Br20FGeNb9O9 (Cm); r²SCAN; crystal density 4.53 g cm⁻³; energy above the convex hull of competing phases 31 meV atom⁻¹; cohesive energy per atom 4.58 eV/atom
AlBCeO5 (C2/c); r²SCAN; cell volume per atom 9.8 Å3/atom
GeP2TeZn2 (100) (I-4m2); r²SCAN+rVV10; surface energy per unit area 0.74 J/m^2
ordered BeSn0.5Ge0.5P2 (I-42m), temperature: 300; Boltzmann equation in PET-MAD, on a structure that the potential relaxed and DFT didn't; ratio of coherences' conductivity κ_C to total lattice thermal conductivity at room temperature (Boltzmann equation, machine-learned force field) 0.22 %; Γ_4ph/Γ_total of heat-carrying modes (300 K, BTE, ML potential) 5.7 %; Λ_50 at room temperature (phonon BTE, MLIP) 277.4 nm; BTE-calculated a-axis lattice thermal conductivity κ_L at room temperature using a machine learning potential (MLP) 46.99 W/m·K; lattice thermal conductivity along the b axis at room temperature from the Boltzmann transport equation with a machine-learning potential 46.99 W/m·K; phonon thermal conductivity along the c axis at room temperature from the BTE with an ML potential 27.12 W/m·K